First-principles data

With DFT-HSE06, we obtain for an Ag_{Zr} center in monoclinic ZrO2 (charge 0, spin 1/2, about C1 symmetry, nucleus: Zr with 7 O at 2.06 to 2.25 Å, 4.76 Å from the atom with the most spin) (remark: a lower, rearranged state exists; the isotropic part is numerically unsure by about 3 MHz; the isotropic part lacks core polarization) an isotropic ⁹¹Zr hyperfine coupling a of -3.33 MHz.
Calculations on W on Hf's site next to a vacancy of O in HfZrO4 in Pc (polar orthorhombic phase, Hf and Zr in alternate (001) planes, charge 0, spin 1, on the O site with 2 Hf and 2 Zr at a mean 2.19 Å, about C1 symmetry, nucleus: Zr with 6 O at 2.04 to 2.36 Å, 3.3 Å from the atom with the most spin) with DFT-HSE06 (remark: hardly checked against measurements for such a metal; the isotropic part is numerically unsure by about 3 MHz; the isotropic part lacks core polarization) yield an isotropic ⁹¹Zr hyperfine coupling a of 6.84 MHz.
Calculations on the (Sc_{Hf} + Zr_{Hf}) complex in monoclinic HfO2 (charge 0, spin 1/2, about C1 symmetry, nucleus: Zr with 7 O at 2.02 to 2.28 Å, part of the defect, 3.77 Å from the atom with the most spin) with DD-PBE0 on HSE06 geometries (remark: the isotropic part is numerically unsure by about 3 MHz; the isotropic part lacks core polarization) yield an isotropic ⁹¹Zr hyperfine coupling a of 0.50 MHz.
Calculations on the (Ge_{Al} + Zr_{Al}) complex in wurtzite AlN (charge +1, spin 1/2, about Cs symmetry, nucleus: Zr with 5 N at 2.04 to 2.71 Å, part of the defect and with the most spin) with DFT-HSE06 (remark: hardly checked against measurements for such a metal; this charge is never the stable one; much of the isotropic part may be the PAW potential's error; the isotropic part is numerically unsure by about 3 MHz; the orbital term is left out, and may be large; the isotropic part lacks core polarization) yield an isotropic ⁹¹Zr hyperfine coupling a of 76.2 MHz.